Within HSE06, Si on Hf's site in monoclinic HfO2 (P21/c) (neutral, Si relaxed off the site) is found to have a distance from Si to O (the 7th nearest O among the neighbors of Si and of its starting site) of 2.90 Å and a stretching force constant between Si and O (the 7th nearest O among the neighbors of Si and of its starting site) of -1.5 eV/Å².
Within r2SCAN, a Si substitutional on Be in wurtzite BeO (P63mc) (neutral) is found to have a distance from Si to O (the 2 nearest O) of 1.72 Å, a stretching force constant between Si and O (the 2 nearest O) of 14.0 eV/Å², a distance from Si to O (the 3rd nearest O) of 1.76 Å, a stretching force constant between Si and O (the 3rd nearest O) of 10.7 eV/Å², a distance from Si to O (the 4th nearest O) of 1.89 Å and a stretching force constant between Si and O (the 4th nearest O) of 0.5 eV/Å².